DFT results

C on N's site near the interface of SiO2 on the polar faces of GaN (3.9 Å into the GaN from interface 1, the Ga face, (0001), of GaN against SiO2) was studied in r2SCAN meta-GGA (remark: one site in one model; the same calculation in HSE06 missed its lab check), where its 0/-1 trap level above the GaN valence band edge equals 0.49 eV. Within HSE06 hybrid DFT, C at the N site near the GaN(0001) interface with Al2O3 on top (Ga-face GaN(0001)/Al2O3, interface no. 1, 1.5 Å on the GaN side) (remark: one site in one model; one charge is only metastable; includes a wider rearrangement of the stack; its depth differs with its charge; this method missed its lab check) is found to have a +5/+4 trap level above the GaN valence band edge of -0.45 eV. Within HSE06 hybrid DFT, an N vacancy close to the Si3N4/GaN interface for the two polar orientations of GaN (1.5 Å into amorphous Si3N4 from interface 1 (Ga face, (0001), of GaN)) (remark: one site in one model; the defect moves or rebonds away from this site; this method missed its lab check) is found to have a +1/-1 trap level above the GaN valence band edge of 2.30 eV. a vacancy on the Ga site near the interface of Al2SiO5 and GaN (0001) (6.1-Å depth in GaN relative to interface 1, (0001) (Ga-polar) GaN face adjoining Al2SiO5, bonded to 4 N atoms) was studied in r2SCAN meta-GGA (remark: one site in one model; a metastable level in HSE06; a broken-symmetry spin state; the same calculation in HSE06 missed its lab check), where its +1/0 trap level above the GaN valence band edge equals 0.11 eV. Within r2SCAN meta-GGA, a vacancy on the Ga site near the interface of HfO2 and GaN (0001) (in GaN, 0.9 Å from interface 1 (GaN (0001), Ga face, against HfO2), 3 N + 1 O neighbours) (remark: one site in one model; a metastable level in HSE06; the defect moves or rebonds away from this site; includes a wider rearrangement of the stack; not converged with the cell's size; the same calculation in HSE06 missed its lab check) is found to have a +3/-2 trap level above the GaN valence band edge of 1.26 eV and a +1/0 trap level above the GaN valence band edge of 1.94 eV. Ga vacancy near the interface of coherently strained Al0.25Ga0.75N on GaN(0001) (GaN (000-1) N-face against Al0.25Ga0.75N, interface 2, 3.5 Å into Al0.25Ga0.75N, site bonded to 4 N) was studied in r2SCAN meta-GGA (remark: one site in one model; a metastable level in HSE06; the defect moves or rebonds away from this site; includes a wider rearrangement of the stack; the same calculation in HSE06 missed its lab check), where its +3/+2 trap level above the GaN valence band edge equals 0.35 eV. V_N near the Al0.5Ga0.5N/GaN(0001) interface, with the Al0.5Ga0.5N pseudomorphic (4.1 Å inside the Al0.5Ga0.5N layer from interface 2, the (000-1) N-polar face of GaN meeting Al0.5Ga0.5N, Al_2Ga_2 site) was studied in HSE06 hybrid DFT (remark: one site in one model; one charge is only metastable; this method missed its lab check), where its 0/-1 trap level above the GaN valence band edge equals 3.37 eV, its CTL (0/-1) depth below the GaN CBM equals -0.16 eV, its 0/-1 trap level above the Al0.5Ga0.5N valence band edge equals 3.80 eV and its CTL (0/-1) depth below the Al0.5Ga0.5N CBM equals 0.35 eV.